DFT results

Formula; Space group; Method; Result
SrCoSe2O8; No. 148; r2SCAN+U; hole effective mass in the ab plane 3.8 mₑ
Pd3Hf2Mg; No. 164; DFT-r2SCAN; "width of the photon-energy range with hyperbolic dispersion 0.00 eV; mean ε2 over 800–2500 nm (interband only, no Drude term) 33"